First-principles data

Formula & System & Theory & Remark & Result \\
\hline
polar orthorhombic (Pca21) ZrO2 with Gd on 12.5% of the cation sites and Nb on 12.5% of the cation sites & stress-free, one quasi-random Zr24Gd4Nb4O64 cell, uniform polarization reversal with the polar and spacer layers swapping roles & r2SCAN+rVV10 & 4f levels left out & average volume per cation in the transition-state structure 34.64 Å3; calculated E$_{g}$ (at the transition state) 3.62 eV \\
wurtzite Al0.75Sc0.25N with Zn on 18.8% of the cation sites and compensating vacancies on 6.25% of the N sites & stress-free, one quasi-random Al27Sc12Zn9N45 cell, uniform polarization reversal through the layered hexagonal structure & r2SCAN+rVV10 & - & average volume per cation in the transition-state structure 22.32 Å3; c/a ratio at the transition state 1.325; calculated E$_{g}$ (at the transition state) 0.98 eV \\
titanium-doped Hf$_{0.5}$Zr$_{0.5}$O$_{2}$ in the polar Pca2_1 phase, Ti on 12.5% of cation sites & stress-free, one quasi-random Hf14Zr14Ti4O64 cell, uniform polarization reversal through the tetragonal structure & r2SCAN+rVV10 & the tetragonal structure is distorted & average volume per cation in the transition-state structure 33.29 Å3; calculated E$_{g}$ (at the transition state) 3.41 eV \\
Al:Hf$_{0.5}$Zr$_{0.5}$O$_{2}$ in the antipolar Pbca phase, 6.25 cation% Al, with compensating V_O on 1.56% of O sites & clamped to the polar phase's (111) plane at -1% biaxial strain, in its own lowest orientation, one quasi-random Hf15Zr15Al2O63 cell & r2SCAN+rVV10 & - & volume per cation 32.56 Å3; mean in-plane stress (tensile positive) -3.7 GPa \\
polar orthorhombic (Pca21) ZrO$_{2}$ with In on 6.25% of the cation sites and compensating vacancies on 1.56% of the O sites & stress-free, one quasi-random Zr30In2O63 cell, uniform polarization reversal with the polar and spacer layers swapping roles & r2SCAN+rVV10 & - & average volume per cation in the transition-state structure 34.08 Å3; calculated E$_{g}$ (at the transition state) 4.04 eV \\
AlN in the flat-layer P6_3/mmc-type hexagonal structure (planarity imposed), cation sites 18.8% occupied by Si and 6.25% vacant for charge neutrality & stress-free, one quasi-random Al36Si9N48 cell & r2SCAN+rVV10 & - & volume per cation 18.87 Å3; unit-cell c/a ratio 1.285 \\
t-Hf$_{0.5}$Zr$_{0.5}$O$_{2}$:La (P42/nmc) with 12.5% La on the cation sublattice and 3.12% charge-compensating V_O on the O sublattice & clamped to the polar phase's (001) plane at -2% biaxial strain, in its own lowest orientation, one quasi-random Hf14Zr14La4O62 cell & r2SCAN+rVV10 & the tetragonal cell is distorted, and is tetragonal only on average & volume per cation 33.92 Å3; mean in-plane stress (tensile positive) -6.4 GPa \\
wurtzite-structure GaN with 16.7% of its cation sites occupied by Dy & stress-free, one quasi-random Ga40Dy8N48 cell & r2SCAN+rVV10 & - & volume per cation 24.52 Å3; unit-cell c/a ratio 1.600; ū (cell-averaged internal parameter) 0.3816 \\
Al$_{0.75}$Sc$_{0.25}$N with 2.08% cation-site In doping in the layered-hexagonal (h-BN-type) phase, layers held planar & stress-free, one quasi-random Al35Sc12InN48 cell & r2SCAN+rVV10 & - & volume per cation 21.39 Å3; unit-cell c/a ratio 1.254 \\
monoclinic (P21/c) HfO2 with Sr on 3.12% of the cation sites and compensating vacancies on 1.56% of the O sites & clamped to the polar phase's (001) plane at +3% biaxial strain, in its own lowest orientation, one quasi-random Hf31SrO63 cell & r2SCAN+rVV10 & - & volume per cation 35.06 Å3; mean in-plane stress (tensile positive) 3.5 GPa \\
monoclinic Hf$_{0.5}$Zr$_{0.5}$O$_{2}$, space group P21/c, doped with yttrium (6.25% of cation sites) and containing 1.56% compensating oxygen vacancies & clamped to the polar phase's (001) plane at -1% biaxial strain, in its own lowest orientation, one quasi-random Hf15Zr15Y2O63 cell & r2SCAN+rVV10 & - & volume per cation 34.44 Å3; mean in-plane stress (tensile positive) -5.5 GPa \\
Hf$_{0.5}$Zr$_{0.5}$O$_{2}$:(In,Ta) in the polar Pca2₁ phase, on 6.25% and 6.25% of cation sites respectively & stress-free, one quasi-random Hf14Zr14In2Ta2O64 cell, uniform polarization reversal with oxygen crossing the cation planes, through Pbcm & r2SCAN+rVV10 & - & average volume per cation in the transition-state structure 32.65 Å3; calculated E$_{g}$ (at the transition state) 4.25 eV \\
tetragonal P42/nmc HfO$_{2}$ with Ce substituting 6.25% of the cations & clamped to the polar phase's (001) plane at -3% biaxial strain, in its own lowest orientation, one quasi-random Hf30Ce2O64 cell & r2SCAN+rVV10 & - & volume per cation 32.70 Å3; mean in-plane stress (tensile positive) -9.4 GPa \\
titanium-doped ZrO$_{2}$ in the polar Pca2_1 phase, Ti on 6.25% of cation sites & (001) film at -1% biaxial strain, one quasi-random Zr30Ti2O64 cell, uniform polarization reversal through the tetragonal structure & r2SCAN+rVV10 & - & average volume per cation in the transition-state structure 33.25 Å3; calculated E$_{g}$ (at the transition state) 3.57 eV \\
layered hexagonal (held flat) GaN with Nd on 16.7% of the cation sites & stress-free, one quasi-random Ga40Nd8N48 cell & r2SCAN+rVV10 & - & volume per cation 25.09 Å3; unit-cell c/a ratio 1.437 \\
polar orthorhombic (Pca21) Hf$_{0.5}$Zr$_{0.5}$O$_{2}$ with Ca on 3.12% of the cation sites and compensating vacancies on 1.56% of the O sites & clamped to the polar phase's (001) plane at -3% biaxial strain, in its own lowest orientation, one quasi-random Zr16Hf15CaO63 cell & r2SCAN+rVV10 & - & volume per cation 33.13 Å3; mean in-plane stress (tensile positive) -5.3 GPa \\